First-principles data

r2SCAN+rVV10 run on amorphous Al₂O₃ surface bearing 7.2 OH groups per nm², reaction [C5H7O2]* + Mo(CO)6 → [C5H7O2]Mo(CO)5* + CO at a full inhibitor layer of acetylacetone (enol) (bound by Hacac + OH* → C5H7O2* + H2O; 3.6 per nm²), less one molecule per cell,, 1.11 nm² surface unit cell (remark: not checked against measurements; one patch of a glass that a learned potential made; the slab has a lower form) finished: transition-state energy referenced to the reactants at infinite separation = 0.79 eV, Ea from the adsorbed state = 1.29 eV, energy change of reaction from isolated reactants to adsorbed products = 0.32 eV, energy of the separated products relative to the separated reactants = 0.43 eV
r2SCAN+rVV10 run on clean Ru(0001), reaction MoCl5 → MoCl4* + Cl* at a full inhibitor layer of butanal (bound by butanal → C4H7O* + ½ H2; 3.8 per nm²), less one molecule per cell,, 1.57 nm² surface unit cell (remark: not checked against measurements; from a constrained structure, not a true saddle; the inhibitors move aside, over an unknown barrier) finished: transition-state energy referenced to the reactants at infinite separation = -4.19 eV, Ea from the adsorbed state = 0.13 eV, inhibitor-induced shift in transition-state energy (inhibited minus uninhibited surface, each at its best site) = 1.63 eV
optB88-vdW//r2SCAN+rVV10 run on amorphous TiO₂ surface bearing 4.1 OH groups per nm², reaction O-[C4H12NSi]* + HfCl4 → O-HfCl3* + [C4H12NSi]Cl* at a full inhibitor layer of bis(dimethylamino)dimethylsilane (bound by SiMe2(NMe2)2 + H* → SiC4H12N* + C2H7N; 2.0 per nm²), 1.46 nm² surface unit cell (remark: not checked against measurements; one patch of a glass that a learned potential made) finished: transition-state energy referenced to the reactants at infinite separation = -0.29 eV, Ea from the adsorbed state = 0.93 eV, energy change of reaction from isolated reactants to adsorbed products = -0.85 eV
r2SCAN+rVV10 run on clean W(110), reaction HfCp(OMe)3 → C8H13HfO3* + H* (by C-H scission; HfCp(OMe)3 = (cyclopentadienyl)trimethoxohafnium) at a full inhibitor layer of (dimethylamino)trimethylsilane (bound by SiMe3(NMe2) → SiC5H14N* + ½ H2; 2.0 per nm²), less one molecule per cell,, 1.48 nm² surface unit cell (remark: not checked against measurements) finished: transition-state energy referenced to the reactants at infinite separation = -2.46 eV, Ea from the adsorbed state = 0.79 eV, inhibitor-induced shift in transition-state energy (inhibited minus uninhibited surface, each at its best site) = 0.83 eV
optB88-vdW//r2SCAN+rVV10 run on amorphous SiO₂ surface bearing 4.1 OH groups per nm², reaction [C4H12NSi]* + Mo(CO)6 → [C4H12NSi]Mo(CO)5* + CO at a full inhibitor layer of bis(dimethylamino)dimethylsilane (bound by SiMe2(NMe2)2 + H* → SiC4H12N* + C2H7N; 2.1 per nm²), 1.45 nm² surface unit cell (remark: not checked against measurements; one patch of a glass that a learned potential made; the slab has a lower form) finished: transition-state energy referenced to the reactants at infinite separation = 0.89 eV, Ea from the adsorbed state = 1.66 eV, energy change of reaction from isolated reactants to adsorbed products = 0.21 eV, energy of the separated products relative to the separated reactants = 0.23 eV
HSE06-D3(BJ)//r2SCAN+rVV10 run on amorphous HfO₂ surface bearing 6.7 OH groups per nm², reaction O-H* + Hf(OtBu)4 → O-Hf(OtBu)3* + tBuOH (Hf(OtBu)4 = tetrakis(tert-butoxo)hafnium) at a full inhibitor layer of aniline (bound by aniline + OH* → C6H6N* + H2O; 4.2 per nm²), less one molecule per cell,, 1.19 nm² surface unit cell (remark: not checked against measurements; a surface atom is drawn up, over an unknown barrier; an unconfirmed saddle; one patch of a glass that a learned potential made) finished: transition-state energy referenced to the reactants at infinite separation = 0.50 eV, inhibitor-induced shift in transition-state energy (inhibited minus uninhibited surface, each at its best site) = 2.63 eV
rev-vdW-DF2//r2SCAN+rVV10 run on OH-terminated a-WO₃ (4.1 OH/nm²) as a model for tungsten native oxide, reaction O-H* + Ru(EtCp)2 → O-Ru(EtCp)* + EtCpH (Ru(EtCp)2 = bis(ethylcyclopentadienyl)ruthenium) at a full inhibitor layer of butylphosphonic acid (bound by BuPO3H2 + OH* → PC4H10O3* + H2O; 1.4 per nm²), 1.46 nm² surface unit cell (remark: not checked against measurements; from a constrained structure, not a true saddle; one patch of a glass that a learned potential made) finished: transition-state energy referenced to the reactants at infinite separation = 0.37 eV, inhibitor-induced shift in transition-state energy (inhibited minus uninhibited surface, each at its best site) = 0.37 eV
HSE06-D3(BJ)//r2SCAN+rVV10 run on amorphous Si3N4 with 4.3 NH2 and 4.3 NH per nm², reaction [C2H3O2]* + HfCp2Cl2 → Cl* + [C2H3O2]Hf(C5H5)2Cl (HfCp2Cl2 = dichlorobis(cyclopentadienyl)hafnium) at a full inhibitor layer of acetic acid (bound by AcOH + NH2* → C2H3O2* + NH3; 4.3 per nm²), 1.16 nm² cell (remark: not checked against measurements; from a constrained structure, not a true saddle; its edge-sharing tetrahedra may be unusually reactive; one patch of a glass that a learned potential made; the slab has a lower form) finished: transition-state energy referenced to the reactants at infinite separation = 1.76 eV, Ea from the adsorbed state = 2.73 eV
r2SCAN+rVV10 run on clean Cu(111), reaction HfCl4 → HfCl3* + Cl* at a full inhibitor layer of benzotriazole (bound by benzotriazole → C6H4N3* + ½ H2; 4.7 per nm²), less one molecule per cell,, 1.48 nm² surface unit cell (remark: not checked against measurements; the inhibitors move aside, over an unknown barrier) finished: transition-state energy referenced to the reactants at infinite separation = -0.43 eV, Ea from the adsorbed state = 1.17 eV, inhibitor-induced shift in transition-state energy (inhibited minus uninhibited surface, each at its best site) = 0.68 eV, energy change of reaction from isolated reactants to adsorbed products = -0.40 eV